Calculated properties

Formula; System; Method; Remark; HOMO energy relative to the vacuum level on the atom's side [eV]; Bottom empty electronic level, measured from the vacuum level on the side where the atom sits [eV]
Pd adatom on free-standing 1H-MoSe₂ monolayer with a MoSe_6 vacancy, one Mo removed with all six nearest Se; adsorption minimum, periodically repeated 74-atom sheet; r2SCAN+rVV10; -; -5.37; -5.06
one Ti atom on free-standing monolayer 1H-MoSe2 with two neighbouring empty Se columns; where it lands, in a periodic sheet of 77 atoms; r2SCAN+rVV10; -; -5.14; -4.71
one Al atom on free-standing monolayer h-BN with a Stone-Wales defect; where it lands from above, in a periodic sheet of 72 atoms; HSE06+rVV10 on r2SCAN+rVV10 geometries; the atom heals the defect; -5.26; -2.74
one Fe atom on a free-standing h-BN sheet, one layer thick, with a 21.8° grain boundary built from 5-7 dislocation cores with N-N bonds; adsorbed from above, 96-atom sheet supercell; r2SCAN+rVV10; the cell has a second, opposite boundary; -3.81; -2.28
W single atom on freestanding 1H-MoS₂ (monolayer) with a 21.8° tilt grain boundary of 5-7 dislocation cores and S-S bonds; adsorption minimum, periodically repeated 120-atom sheet; r2SCAN+rVV10; "the cell has a second, opposite boundary; the spin state depends on the k-mesh"; -5.50; -5.43
one copper atom on an unsupported 1T-phase PtSe₂ monolayer with one selenium vacancy on the upper side; adsorbed from above, 47-atom sheet supercell; HSE06+rVV10 on r2SCAN+rVV10 geometries; -; -5.23; -4.60
Ag adatom on free-standing 1H-WS₂ monolayer with a WS_6 vacancy, one W removed with all six nearest S; adsorption minimum, periodically repeated 74-atom sheet; HSE06+rVV10 on r2SCAN+rVV10 geometries; -; -5.87; -5.31
single Pt atom on suspended h-BN monolayer containing one Stone-Wales (5-7-7-5) defect; adsorbed from above, 72-atom sheet supercell; r2SCAN+rVV10; the atom heals the defect; -5.37; -3.27